DFT results

| crystal | symmetry | system | theory | remark | result |
|---|---|---|---|---|---|
| MgV2I6 | C2/m, #12 | - | optPBE-vdW | - | net magnetic moment μ 0.67 μB per atom |
| PdAgO2 | Pmmm, #47 | biaxially strained by -2% in the (001) plane | rev-vdW-DF2 | - | density of states within about 0.2 eV of the Fermi energy 0.487 states/eV per atom; Fermi velocity averaged over the Fermi surface 3.082 10⁵ m/s; strain energy per atom 5.005 meV per atom; direction-averaged in-plane stress σ_ip (positive for tension) -2.704 GPa |
| K2SnHfTeSe3 | Pm, #6 | - | r²SCAN | - | hole effective mass (harmonic mean over directions) 0.318 mₑ; highest zone-center phonon frequency of the computed cell 184.1 cm⁻¹; ΔE_mix vs. P2/m K2SnHfSe4 and P2/m K2SnHfTe4 10.01 meV per atom |
| boron monoselenide (BSe) | P-3m1, #164 | - | r2SCAN+rVV10 | doubtful: two programs disagree under rev-vdW-DF2 | lattice contribution to the c-axis thermal conductivity at room temperature 2.860 W/mK |
| Al3P2As | Imm2, #44 | - | r²SCAN | - | hole effective mass (harmonic mean over directions) 0.366 mₑ |
| magnesium monoxide (MgO) | R3m, #160 | - | r²SCAN | - | lowest optical-branch frequency at the BZ center (negative for an imaginary mode) 121.6 cm⁻¹ |
| ordered CdS0.25Se0.5Te0.25 | R3m, #160 | biaxially strained by +2% in the (10-10) plane | r2SCAN+SOC | doubtful: the gap is so narrow that the bands may be crossed or inverted | theoretical band gap 0.04 eV |
| Ti2MoPt | Fm-3m, #225 | keeping the Hf2MoPt lattice | LDA | - | density of states within about 0.2 eV of the Fermi energy 0.485 states/eV per atom; Fermi velocity averaged over the Fermi surface 3.127 10⁵ m/s |
| thallium(I) orthovanadate (Tl3VO4) | Imm2, #44 | - | r²SCAN | - | a 5.881 angstrom; b-axis length 8.235 angstrom; c-axis lattice parameter 6.495 angstrom; density 7.686 g/cc; avg. NN distance r_NN 2.013 angstrom; shortest V–neighbor distance in the first coordination shell 1.706 angstrom |
| Tl2VF6 | Fm-3m | +0.8% uniaxial strain along [111] | r²SCAN | doubtful: the cells may be in different spin or electronic states, so their differences needn't come from the stated change | lowest optical-branch frequency at the BZ center (negative for an imaginary mode) -850.7 cm⁻¹ |
| PbCdBr2I2 | C2/m | - | LDA | - | B_0 18 GPa |
| Ba2AgO2F | R-3m, #166 | - | LDA+U | - | arithmetic mean of the Voigt and Reuss shear moduli 13.71 GPa; Young's modulus E in the Hill approximation 38.16 GPa; c11 93.15 GPa; c12 61.73 GPa; c13 50.49 GPa; c33 55.09 GPa |